Task: estimate the r2SCAN with HSE06 band edges result for an oxygen interstitial (O(i)) in RbTmP4O12 [P2_1/c, No. 14] (at the allowed chemical potentials that minimize its formation energy).
Answer: defect formation energy ΔHD,q (q = +2, EF = EV) 1.45 eV, defect formation energy ΔHD,q (q = +1, EF = EV) 1.83 eV, defect formation energy ΔHD,q (q = 0, EF = EV) 3.37 eV, defect formation energy ΔHD,q (q = -1, EF = EV) 5.08 eV and defect formation energy ΔHD,q (q = -2, EF = EV) 8.74 eV

Task: estimate the r2SCAN result for the Co–Ge antisite pair in LaCoGe2 [Cmcm, No. 63] (charge: 0).
Answer: E_f (close antisite pair) 0.84 eV

Task: estimate the r2SCAN with HSE06 band edges result for germanium at the phosphorus position (Ge(P)) in Cu2P7 [C2/m, No. 12] (8j site at (0.12, 0.34, 0.17)).
Answer: number of unpaired electrons per defect of charge 0 1 and number of unpaired electrons per defect of charge -1 0.00

Task: estimate the r2SCAN+rVV10 with HSE06 band edges result for S on O's site in C20H14O2 [P-1] (in equilibrium with the phases into which the crystal would decompose).
Answer: ΔHf (EF = E_VBM + Eg/2) 0.03 eV